DFT results

[r²SCAN+rVV10] Rb2O (rubidium(I) oxide) (R-3m, #166): theoretical density = 3.82 g cm⁻³, energy relative to competing phases = 48 meV/atom, E_coh per atom = 2.56 eV/atom [measured: Rb2O (Fm-3m): density 4 g/cm³, cohesive energy 2.58 eV per atom (heats of formation)]
[r2SCAN] SrIn4 (C2/m, #12): theoretical density = 5.59 g cm⁻³, energy relative to competing phases = 115 meV/atom, E_coh per atom = 2.57 eV/atom, Fermi-level density of states = 0.08 per eV per atom